Simulation summary

PET-OMAD-S (machine-learned potential) gives Zn4Cd2S5Te (P3, No. 143) a lowest optical phonon at the zone centre (negative if imaginary) of 52.10 cm⁻¹.
DFT (r2SCAN) predicts that CoSb2-type IrN2 (-0.5% uniaxial strain along [010]) has a volume of 9.2 Å³ per atom.
HSE03 gives InAgSb (I4mm, No. 107) a density of states within about 0.2 eV of the Fermi level of 0.383 states/eV per atom and a mean Fermi velocity of 9.777 10⁵ m/s.
HSE06+D3 predicts that C6H12P2O8 (P-1) has a calculated smallest direct gap of 3.485 eV.